DFT results

With r²SCAN, we obtain for Li2CeSe3 in C2/m a mean Bader charge (Li) of 0.91 e, a mean Bader charge (Ce) of 1.85 e and a mean Bader charge (Se) of -1.22 e.
Calculations on Sr$_{2}$Cu$_{3}$AgSn$_{4}$ in P$\bar{4}$m2 with r²SCAN yield a mean Bader charge (Sr) of 1.40 e, a mean Bader charge (Cu) of -0.41 e, a mean Bader charge (Ag) of -0.52 e and a mean Bader charge (Sn) of -0.26 e.
Calculations on GdRhSi in Pnma with r²SCAN yield a mean Bader charge (Gd) of 1.49 e, a mean Bader charge (Rh) of -1.18 e and a mean Bader charge (Si) of -0.31 e.
Calculations on Ca$_{4}$SiP in P4/mmm with r²SCAN yield a mean Bader charge (Ca) of 1.32 e, a mean Bader charge (Si) of -2.88 e and a mean Bader charge (P) of -2.40 e.
Calculations on CaPd6Zn5 in Cmmm with r²SCAN yield a mean Bader charge (Ca) of 1.30 e, a mean Bader charge (Pd) of -0.54 e and a mean Bader charge (Zn) of 0.39 e.
With r2SCAN+U+rVV10, we obtain for chromium(III) oxychloride in Pmmn a mean Bader charge (Cr) of 1.80 e, a mean Bader charge (O) of -1.23 e and a mean Bader charge (Cl) of -0.57 e.
Calculations on SrNiSn$_{2}$ in Pnma with r²SCAN yield a mean Bader charge (Sr) of 1.37 e, a mean Bader charge (Ni) of -0.59 e and a mean Bader charge (Sn) of -0.39 e.
With r2SCAN+rVV10, we obtain for Rb$_{2}$KPaS$_{4}$ in P2/m a mean Bader charge (Rb) of 0.81 e, a mean Bader charge (K) of 0.79 e, a mean Bader charge (Pa) of 2.35 e and a mean Bader charge (S) of -1.19 e.
With r²SCAN, we obtain for TiMnNi2Ir2Al2 in P-4m2 a mean Bader charge (Ti) of 1.53 e, a mean Bader charge (Mn) of 0.77 e, a mean Bader charge (Ni) of -0.57 e, a mean Bader charge (Ir) of -2.56 e and a mean Bader charge (Al) of 1.98 e.
Calculations on Ca$_{3}$Rh$_{2}$Si$_{4}$ in C2/m with r²SCAN yield a mean Bader charge (Ca) of 1.36 e, a mean Bader charge (Rh) of -1.35 e and a mean Bader charge (Si) of -0.34 e.
Calculations on C$_{4}$H$_{5}$N$_{3}$BrCl in P$\bar{1}$ with r2SCAN+rVV10 yield a mean Bader charge (C) of 0.73 e, a mean Bader charge (H) of 0.36 e, a mean Bader charge (N) of -1.32 e, a mean Bader charge (Br) of -0.01 e and a mean Bader charge (Cl) of -0.76 e.
Calculations on Y6Zn5Al in Cmmm with r²SCAN yield a mean Bader charge (Y) of 1.47 e, a mean Bader charge (Zn) of -1.44 e and a mean Bader charge (Al) of -1.59 e.
Calculations on MnNi14Ir in Amm2 with r²SCAN yield a mean Bader charge (Mn) of 0.75 e, a mean Bader charge (Ni) of 0.00 e and a mean Bader charge (Ir) of -0.73 e.
With r²SCAN, we obtain for Ag$_{5}$Se in P$\bar{6}$2m a mean Bader charge (Ag) of 0.10 e and a mean Bader charge (Se) of -0.49 e.
Calculations on chromium(III) oxide in R$\bar{3}$c with r2SCAN+U yield a mean Bader charge (Cr) of 1.87 e and a mean Bader charge (O) of -1.24 e.
Calculations on MgV$_{4}$O$_{10}$ in Pmm2 with r2SCAN+U yield a mean Bader charge (Mg) of 1.79 e, a mean Bader charge (V) of 2.23 e and a mean Bader charge (O) of -1.07 e.